DFT results

When Bi₂SnGa₂ (space group P4/mbm, no. 127) is calculated with r2SCAN+rVV10, the zz component of the Ga electric-field-gradient tensor in its principal axis system is -4.91 ×10²¹ V/m², the asymmetry parameter η of the Ga EFG tensor is 0.58, the size of the Ga NMR quadrupolar coupling C_Q is 20.3 MHz, the highest-frequency Ga NQR line is 10.7 MHz, the zz component of the Sn electric-field-gradient tensor in its principal axis system is -7.27 ×10²¹ V/m² and the asymmetry parameter η of the Sn EFG tensor is 0.00.

When ScCr2Pd9 (space group P4/mmm) is calculated with r2SCAN, the worst-axis ρ_0λ is 19.3 ×10⁻¹⁶ Ω m².

When Fe₈Ni₃Ba₂Sb₂O₂₂ (space group C2/m, no. 12) is calculated with HSE06, the calculated energy band gap is 1.49 eV.

We ran r2SCAN on LiZrP (space group I4/mmm) and found that its 4d-projected electron count per Zr site in the occupied bands is 3.2, its mean energy of the filled zirconium 4d states measured from the Fermi level is -2.66 eV, its 3p-projected electron count per P site in the occupied bands is 4.0 and its mean energy of the filled phosphorus 3p states measured from the Fermi level is -3.79 eV.

When K3Tl2O4 (space group C2/c) is calculated with r2SCAN, the 2p-projected electron count per O site in the occupied bands is 5.0 and the mean energy of the filled oxygen 2p states measured from the Fermi level is -3.23 eV.

When Rh₃Ti₂Ge (space group Cmmm, no. 65) is calculated with r2SCAN, the size of the Ge NMR quadrupolar coupling C_Q is 17.9 MHz and the highest-frequency Ge NQR line is 2.95 MHz.

We ran HSE06 on Li₂SiOS₂ (space group Cmc2₁, no. 36) and found that its calculated energy band gap is 4.79 eV.

When YPdSb2 (space group P4/nmm) is calculated with r2SCAN (remark: metallic, and in good metals electrons carry most of the heat), the B/G ratio is 2.49, the longitudinal speed of sound is 3.83 km/s, the transverse sound velocity is 1.96 km/s, the Debye-averaged speed of sound is 2.19 km/s, the θ_D is 228 K and the amorphous limit of the lattice thermal conductivity is 0.52 W/(m K).

When copper(II) aluminate (space group Fd-3m, no. 227) is calculated with r2SCAN, the intensity reflection coefficient at 450 nm is 12 %, the intensity reflection coefficient at 550 nm is 9 %, the intensity reflection coefficient at 633 nm is 9 % and the intensity reflection coefficient at 650 nm is 8 %.

We ran r2SCAN shifted to the HSE06 gap on Ti₃CrLi₄S₈ (space group Cm, no. 8) and found that its n(589 nm, E ⊥ ab) is 2.79, its refractive index at 589 nm for light polarized along b is 4.29 and its RI at 589 nm (along a) is 4.61.

We ran r2SCAN+rVV10 on SnIn₂CaCl₆ (space group R3, no. 146) and found that its Ca–Cl nearest-neighbor distance is 2.72 Å, its Sn–Cl nearest-neighbor distance is 2.77 Å and its In–Cl nearest-neighbor distance is 3.04 Å.

When IrCeGeH (space group P-6m2, no. 187) is calculated with r2SCAN, the zz component of the Ge electric-field-gradient tensor in its principal axis system is 10.5 ×10²¹ V/m², the asymmetry parameter η of the Ge EFG tensor is 0.00, the size of the Ge NMR quadrupolar coupling C_Q is 49.7 MHz, the highest-frequency Ge NQR line is 8.29 MHz, the zz component of the H electric-field-gradient tensor in its principal axis system is 0.60 ×10²¹ V/m² and the asymmetry parameter η of the H EFG tensor is 0.00.

We ran r2SCAN+rVV10 on TeSe4 (space group Cc) and found that its avg. Bader vol. (Te) is 27.7 Å3 and its avg. Bader vol. (Se) is 32.7 Å3.

When Au₄Ag₂Sr₃ (space group C2/m, no. 12) is calculated with r2SCAN, the density of states at the Fermi energy including spin-orbit interaction is 0.32 per eV per atom.

When beta-BiFeO3 (space group Pnma) is calculated with r2SCAN, the average spin moment m_s per Fe site including the moments it induces is 4.73 Bohr magnetons.

When C₃₀H₂₄N₁₀O₂ (space group P-1, no. 2) is calculated with HSE06, the calculated lowest direct bandgap is 2.98 eV and the bandgap calculated with spin–orbit coupling (SOC) is 2.96 eV.

When CdSe₂O₅ (space group C2/c, no. 15) is calculated with r2SCAN, the elastic constant C11 is 91.9 GPa, the elastic constant C12 is 44.4 GPa, the elastic constant C13 is 10.5 GPa, the elastic constant C22 is 105 GPa, the elastic constant C23 is 19.4 GPa and the elastic constant C33 is 40.0 GPa.

We ran r2SCAN on Ir₅Cr (space group Cmmm, no. 65) and found that its enthalpy of formation is -0.15 eV atom⁻¹.

When vanadium(IV) oxide (space group C2/m, no. 12) is calculated with HSE06, the calculated energy band gap is 1.90 eV. Experiment gives VO2 (monoclinic) a band gap of 0.6 eV (semiconducting phase, approximate value).

We ran r2SCAN on LaAu2Al3 (space group P6/mmm) and found that its elastic constant C11 is 164 GPa, its elastic constant C12 is 67.0 GPa, its elastic constant C13 is 74.8 GPa, its elastic constant C33 is 209 GPa and its elastic constant C44 is 57.7 GPa.

We ran r2SCAN on ordered YMg₀.₅Zn₀.₅ (space group P4/mmm, no. 123) and found that its bulk modulus K is 52 GPa.

We ran r2SCAN on Ni₄Ti₃As₄ (space group Pm, no. 6) and found that its Ti 3d PDOS at E_F (states/eV/Ti atom) is 0.41, its Ni 3d PDOS at E_F (states/eV/Ni atom) is 0.17, its As 4s PDOS at E_F (states/eV/As atom) is 0.005 and its As 4p PDOS at E_F (states/eV/As atom) is 0.062.

When Ti₃Hf₄ (space group P6₃/m, no. 176) is calculated with r2SCAN, the intensity reflection coefficient at 450 nm is 56 %, the intensity reflection coefficient at 550 nm is 60 %, the intensity reflection coefficient at 633 nm is 58 % and the intensity reflection coefficient at 650 nm is 57 %.

We ran r2SCAN on Ni2NbAl (space group Fm-3m) and found that its volume is 13.2 Å³ per atom.